Zr4NiPdGe2Si2 (space group Cm, No. 8) by PET-OMat-S (machine-learned potential) -> Hill shear modulus 73.96 GPa, VRH-averaged elastic modulus E 189.5 GPa, Hill-averaged Poisson ratio 0.281, isotropic aggregate VP 5.849 km s⁻¹, polycrystalline shear wave velocity 3.228 km s⁻¹, Debye temperature ΘD from the average sound velocity 415.6 K
Hf2Rh2GaAl (space group P-6m2, No. 187) by MACE-MPA-0 (machine-learned potential) -> Hill shear modulus 38.05 GPa, VRH-averaged elastic modulus E 105.5 GPa, elastic stiffness coefficient c11 269.5 GPa, elastic stiffness coefficient c12 172.8 GPa, elastic stiffness coefficient c13 101.5 GPa, elastic stiffness coefficient c33 173.8 GPa